Computed values

Compound & Symmetry & Case & Theory & Remark & Change in unrelaxed cleavage energy per H atom with respect to the pristine crystal [eV] & Maximum traction under rigid separation [GPa] & Relative change in maximum cleavage stress compared with the pristine crystal [%] \\
\hline
Ru (elemental ruthenium) & P6₃/mmc, no. 194 & cleavage through a sheet of interstitial H in the (0001) plane, 5.26 H atoms/nm² (1 per 3 primitive surface cells), charge-neutral supercell, cleaved between atomic layers 2.13 Å apart & r2SCAN & not checked against measurements & -1.09 & 35.4 & -10.7 \\